Simulation summary

Compound  Space group  System  Functional  Remark  Result
hexagonal La2O3  P-3m1  Co on La's site, net spin 3 μB at charge -1 and 2 μB at charge -2, in a metastable form at charge -1  HSE  it has rearranged away from the named sites; such values missed their lab check  relaxation energy (charge -1, from the geometry of charge -2) 1.16 eV; Huang Rhys factor (charge -1, from the geometry of charge -2) 36; effective phonon energy (charge -1, along the -1/-2 configuration coordinate) 27 meV; relaxation energy (charge -2, from the geometry of charge -1) 1.12 eV; Huang Rhys factor (charge -2, from the geometry of charge -1) 36; effective phonon energy (charge -2, along the -1/-2 configuration coordinate) 26 meV
β-Si3N4  P63/m  C on Si's site next to a vacancy of N, on the N site with 3 Si neighbours at a mean 1.74 Å, net spin 0 μB at charge -1 and 1 μB at charge -2, in a metastable form at charge -2  HSE  such values missed their lab check  relaxation energy (charge -1, from the geometry of charge -2) 0.95 eV; Huang Rhys factor (charge -1, from the geometry of charge -2) 19; effective phonon energy (charge -1, along the -1/-2 configuration coordinate) 44 meV; relaxation energy (charge -2, from the geometry of charge -1) 0.78 eV; Huang Rhys factor (charge -2, from the geometry of charge -1) 16; effective phonon energy (charge -2, along the -1/-2 configuration coordinate) 40 meV
cubic AsGa  -  silicon dopant on an arsenic site adjacent to an arsenic vacancy defect (Si_As–Vac_As), net spin 0 μB at charge 0 and 1 μB at charge -1  r²SCAN  one charge is never the lowest (negative U); such values missed their lab check  relaxation energy (charge 0, from the geometry of charge -1) 0.35 eV; Huang Rhys factor (charge 0, from the geometry of charge -1) 30; effective phonon energy (charge 0, along the 0/-1 configuration coordinate) 11 meV; relaxation energy (charge -1, from the geometry of charge 0) 0.46 eV; Huang Rhys factor (charge -1, from the geometry of charge 0) 37; effective phonon energy (charge -1, along the 0/-1 configuration coordinate) 12 meV
4H-CSi  -  aluminum dopant on a silicon site adjacent to a carbon vacancy defect (Al_Si–Vac_C), on the hexagonal site of C and the quasi-cubic site of Si, net spin 1 μB at charge 0 and 0 μB at charge -1  r²SCAN  the spin is unsure; such values missed their lab check  relaxation energy (charge 0, from the geometry of charge -1) 0.55 eV; Huang Rhys factor (charge 0, from the geometry of charge -1) 13; effective phonon energy (charge 0, along the 0/-1 configuration coordinate) 37 meV; relaxation energy (charge -1, from the geometry of charge 0) 0.44 eV; Huang Rhys factor (charge -1, from the geometry of charge 0) 10; effective phonon energy (charge -1, along the 0/-1 configuration coordinate) 37 meV
monoclinic O₂Zr  P2₁/c  vanadium dopant on a zirconium site, net spin 0 μB at charge +1 and 1 μB at charge 0  DD-r2SCAN  such values missed their lab check  relaxation energy (charge +1, from the geometry of charge 0) 1.08 eV; Huang Rhys factor (charge +1, from the geometry of charge 0) 23; effective phonon energy (charge +1, along the +1/0 configuration coordinate) 41 meV; relaxation energy (charge 0, from the geometry of charge +1) 1.29 eV; Huang Rhys factor (charge 0, from the geometry of charge +1) 33; effective phonon energy (charge 0, along the +1/0 configuration coordinate) 34 meV
sapphire (Al₂O₃)  -  carbon dopant on an oxygen site adjacent to hydrogen at an interstitial site (C_O–Hᵢ), net spin 1 μB at charge 0 and 0 μB at charge -1  HSE  such values missed their lab check  relaxation energy (charge 0, from the geometry of charge -1) 1.48 eV; Huang Rhys factor (charge 0, from the geometry of charge -1) 19; effective phonon energy (charge 0, along the 0/-1 configuration coordinate) 69 meV; relaxation energy (charge -1, from the geometry of charge 0) 1.65 eV; Huang Rhys factor (charge -1, from the geometry of charge 0) 21; effective phonon energy (charge -1, along the 0/-1 configuration coordinate) 73 meV
diamond-cubic Ge  Fd3̄m  silicon on a lattice site adjacent to hydrogen at an interstitial site (Si_Ge–Hᵢ), net spin 0 μB at charge +1 and 1 μB at charge 0  HISS  one charge is never the lowest (negative U); such values missed their lab check  relaxation energy (charge +1, from the geometry of charge 0) 0.08 eV; Huang Rhys factor (charge +1, from the geometry of charge 0) 4.3; effective phonon energy (charge +1, along the +1/0 configuration coordinate) 20 meV; relaxation energy (charge 0, from the geometry of charge +1) 0.07 eV; Huang Rhys factor (charge 0, from the geometry of charge +1) 3.9; effective phonon energy (charge 0, along the +1/0 configuration coordinate) 17 meV
antiferrodistortive O₃SrTi  -  osmium dopant on a titanium site (Os_Ti), net spin 2 μB at charge 0 and 1 μB at charge -1  HSE  depends on the cell's size; may include a distortion of the host itself; such values missed their lab check  relaxation energy (charge 0, from the geometry of charge -1) 0.72 eV; Huang Rhys factor (charge 0, from the geometry of charge -1) 14; effective phonon energy (charge 0, along the 0/-1 configuration coordinate) 40 meV; relaxation energy (charge -1, from the geometry of charge 0) 0.70 eV; Huang Rhys factor (charge -1, from the geometry of charge 0) 13; effective phonon energy (charge -1, along the 0/-1 configuration coordinate) 41 meV
wurtzite AlN  P63mc  Sc on Al's site next to interstitial H, net spin 0 μB at charge +1 and 1 μB at charge 0, in a metastable form at charge +1  DD-r2SCAN  one charge is never the lowest (negative U); such values missed their lab check  relaxation energy (charge +1, from the geometry of charge 0) 3.75 eV; relaxation energy (charge 0, from the geometry of charge +1) 1.55 eV
HfO₄Zr  Pc  carbon dopant on an oxygen site adjacent to hydrogen at an interstitial site (C_O–Hᵢ), on the O site with 2 Hf + 1 Zr neighbours at a mean 2.11 Å, net spin 1 μB at charge +2 and 0 μB at charge +1, in a metastable form at charge +1  HSE  it has rearranged away from the named sites; one charge is never the lowest (negative U); such values missed their lab check  relaxation energy (charge +2, from the geometry of charge +1) 1.10 eV; Huang Rhys factor (charge +2, from the geometry of charge +1) 23; effective phonon energy (charge +2, along the +2/+1 configuration coordinate) 41 meV; relaxation energy (charge +1, from the geometry of charge +2) 1.10 eV; Huang Rhys factor (charge +1, from the geometry of charge +2) 25; effective phonon energy (charge +1, along the +2/+1 configuration coordinate) 38 meV
hexagonal GaN  -  tantalum at an interstitial site (Taᵢ), net spin 1 μB at charge +2 and 0 μB at charge +1, in a metastable form at charge +1  r²SCAN  the same atoms are lower as another defect; one charge would lose its carrier to a band; such values missed their lab check  relaxation energy (charge +2, from the geometry of charge +1) 0.54 eV
HfO₂  Pca2₁  carbon dopant on an oxygen site (C_O), on the O site with 4 Hf neighbours at a mean 2.18 Å, net spin 0 μB at charge +6 and 1 μB at charge +5, in a metastable form at charge +6  DD-r2SCAN  it has rearranged away from the named sites; one charge is never the lowest (negative U); an unsure charge correction; a lower structure may be missing; such values missed their lab check  relaxation energy (charge +6, from the geometry of charge +5) 2.26 eV; Huang Rhys factor (charge +6, from the geometry of charge +5) 53; effective phonon energy (charge +6, along the +6/+5 configuration coordinate) 40 meV; relaxation energy (charge +5, from the geometry of charge +6) 2.12 eV; Huang Rhys factor (charge +5, from the geometry of charge +6) 42; effective phonon energy (charge +5, along the +6/+5 configuration coordinate) 48 meV
zinc-blende GeSi  -  boron dopant on a silicon site adjacent to a silicon vacancy defect (B_Si–Vac_Si), an ordered alloy, net spin 1 μB at charge -2 and 0 μB at charge -3  HISS  the spin is unsure; the same atoms are lower as another defect; a lower electronic state was found; the pair isn't bound at some charges; such values missed their lab check  relaxation energy (charge -2, from the geometry of charge -3) 0.19 eV; Huang Rhys factor (charge -2, from the geometry of charge -3) 15; effective phonon energy (charge -2, along the -2/-3 configuration coordinate) 13 meV; relaxation energy (charge -3, from the geometry of charge -2) 0.20 eV; Huang Rhys factor (charge -3, from the geometry of charge -2) 16; effective phonon energy (charge -3, along the -2/-3 configuration coordinate) 13 meV
zinc-blende GaP  F4̄3m  native phosphorus interstitial (Pᵢ), net spin 0 μB at charge +1 and 1 μB at charge 0, in a metastable form at charge 0  r²SCAN  such values missed their lab check  relaxation energy (charge +1, from the geometry of charge 0) 0.56 eV; Huang Rhys factor (charge +1, from the geometry of charge 0) 40; effective phonon energy (charge +1, along the +1/0 configuration coordinate) 14 meV; relaxation energy (charge 0, from the geometry of charge +1) 0.24 eV; Huang Rhys factor (charge 0, from the geometry of charge +1) 16; effective phonon energy (charge 0, along the +1/0 configuration coordinate) 13 meV
diamond cubic Si  Fd-3m  Te on Si's site next to interstitial C, net spin 1 μB at charge +1 and 0 μB at charge 0  r²SCAN  such values missed their lab check  relaxation energy (charge +1, from the geometry of charge 0) 0.08 eV; Huang Rhys factor (charge +1, from the geometry of charge 0) 3.1; effective phonon energy (charge +1, along the +1/0 configuration coordinate) 26 meV; relaxation energy (charge 0, from the geometry of charge +1) 0.08 eV; Huang Rhys factor (charge 0, from the geometry of charge +1) 3.0; effective phonon energy (charge 0, along the +1/0 configuration coordinate) 25 meV
cubic Sc2O3  Ia-3  Mg on Sc's site, on the Sc site with 6 O neighbours at a mean 2.12 Å, net spin 1 μB at charge 0 and 0 μB at charge -1, in a metastable form at charge -1  HSE  the same atoms are lower as another defect; from an extrapolated curve; such values missed their lab check  relaxation energy (charge 0, from the geometry of charge -1) 1.00 eV; Huang Rhys factor (charge 0, from the geometry of charge -1) 21
GaInO₄Zn  P2/m  tin dopant on an indium site adjacent to a zinc vacancy defect (Sn_In–Vac_Zn), with its cations ordered, on the In site with 6 O neighbours at a mean 2.19 Å, net spin 1 μB at charge 0 and 0 μB at charge -1  HSE  one charge is never the lowest (negative U); such values missed their lab check  relaxation energy (charge 0, from the geometry of charge -1) 0.82 eV; Huang Rhys factor (charge 0, from the geometry of charge -1) 30; effective phonon energy (charge 0, along the 0/-1 configuration coordinate) 21 meV; relaxation energy (charge -1, from the geometry of charge 0) 1.43 eV; Huang Rhys factor (charge -1, from the geometry of charge 0) 42; effective phonon energy (charge -1, along the 0/-1 configuration coordinate) 30 meV